Computed values

Compound  Symmetry  Theory  Remark  Result
Ga2Cu4Sc  R-3m, No. 166  r2SCAN  -  elastic constant C11 207 GPa; elastic constant C12 86.6 GPa; elastic constant C13 72.4 GPa; elastic constant C33 130 GPa; elastic constant C44 26.4 GPa; elastic constant C14 40.7 GPa
Y2Ir4CuSi3  P-4m2  r2SCAN  -  rigidity modulus 54.1 GPa; elastic modulus (E) 148 GPa; Poisson's ratio 0.37; mass density 11 g/cc; bulk modulus 189 GPa; universal anisotropy index A^U 0.27
RuAsTe  P21/c  r2SCAN  -  distance between the nearest ruthenium and arsenic atoms 2.54 Å; distance between the nearest ruthenium and tellurium atoms 2.57 Å
Rh3RbS5  C2/m, No. 12  r2SCAN  -  calculated smallest direct band-gap energy Eg,dir 0.74 eV
AuPd3La2Ge4  P-4m2, No. 115  r2SCAN  -  ħω_p (intraband, unscreened) 4.79 eV; smallest eigenvalue of the unscreened plasma frequency tensor 3.82 eV; first (lowest) plasmon energy 12.70 eV; Q_LSP (−ε′/ε″) at 633 nm 0.09; total solar absorptance of an opaque surface 42 %; daylight transmittance of a 10 nm film 33 %
FrHS3  P2_1, No. 4  r2SCAN+rVV10  -  E_form -0.54 eV per atom
Cu3EuBa2O7  Pmmm, No. 47  r2SCAN  -  mean atomic volume 13.4 Å^3/atom
In3AsSe2S  Pmn2_1, No. 31  r2SCAN+rVV10  -  hydrostatic pressure coefficient of the energy gap 14.4 meV/GPa; calculated hydrostatic deformation potential of the gap (dE_g/dlnV) -0.44 eV; calculated V(∂Eg^dir/∂V) -0.43 eV; bulk modulus 30.5 GPa
Pt6Y5  Cmmm, No. 65  r2SCAN  -  intraband plasma frequency 3.52 eV; root-mean-square Fermi velocity 4.28 ×10⁵ m/s; electrical resistivity times electron MFP 18.7 ×10⁻¹⁶ Ω m²; minimum plasma frequency 2.84 eV; ωp,max 4.03 eV; ρ0λ along the best axis 15.1 ×10⁻¹⁶ Ω m²
PdIrMg6Sr2  Fm-3m, No. 225  r2SCAN  -  mean atomic volume 26.3 Å^3/atom
C7H15F6N2O2P  P2_1, No. 4  r2SCAN + spin-orbit coupling  -  energy separation of the spin-split valence bands 0.00 meV; magnitude of the conduction-band spin splitting 0.00 meV
Ca2SnBi2  P63/mmc  r2SCAN+rVV10  -  mean atomic volume 32.0 Å^3/atom
InMnCsCl4  P2_1/m, No. 11  r2SCAN+U+rVV10  -  net spin moment 0.00 μB/atom
C6H20N4Si  P-1, No. 2  HSE06  -  calculated bandgap 5.13 eV
CaVB2O6  P-1, No. 2  r2SCAN+U  -  spontaneous magnetization 0.11 T
PtAcRbO3  C2/m, No. 12  r2SCAN  -  distance between the nearest platinum and oxygen atoms 2.04 Å; distance between the nearest actinium and oxygen atoms 2.50 Å; distance between the nearest rubidium and oxygen atoms 2.90 Å
PdAg2F7  C2/c, No. 15  r2SCAN shifted to the HSE06 gap  -  n(0) 2.43; ion-clamped dielectric constant 5.92; 589 nm refractive index 2.27; birefringence in the long-wavelength limit 1.250; birefringence (λ = 589 nm) 0.471; direct absorption onset at α = 1 μm⁻¹ 1.24 eV
Mg2Ni3Ga  R-3m  r2SCAN  -  interband part of Im ε(ω) at a photon energy of 3 eV 8.8; interband part of Im ε(ω) at a photon energy of 5 eV 6.0
HfSc5P6  C2/m, No. 12  r2SCAN  metallic, and in good metals electrons carry most of the heat  B/G 1.42; vl 6.98 km s⁻¹; S-wave velocity VS 4.20 km s⁻¹; average sound velocity 4.65 km s⁻¹; Debye temperature TD 523 K; glass limit of κ_lat 1.2 W/m·K
PuFeLi2O6  R3, No. 146  r2SCAN+U  -  effective mass of electrons 2.70 m_0
Y8Si3AsTe3  R-3m, No. 166  r2SCAN+rVV10  -  reflectance at 450 nm 34 %; reflectance at 550 nm 34 %; reflectance at 633 nm 40 %; reflectance at 650 nm 40 %
Sr2PtSi2  C2/m  r2SCAN  -  absorptive part ε2 of the interband dielectric function averaged from 800 to 2500 nm 16
Na3CO3F  R-3c, No. 167  r2SCAN  -  n-type DOS effective mass 0.59 m_0; effective density of states in the conduction band at room temperature 1.1e+19 cm⁻³; energy difference between the first and second conduction bands 0.85 eV; effective hole mass 6.8 m_0; density of states effective mass of holes 5.6 m_0; effective density of states in the valence band at room temperature 3.3e+20 cm⁻³
RuCo2La6  C2/m, No. 12  r2SCAN  -  mean atomic volume 29.1 Å^3/atom